Computed values

cubic Co₃RuSr₈ in Pm-3m / HSE / theoretical bandgap energy: 0.00 eV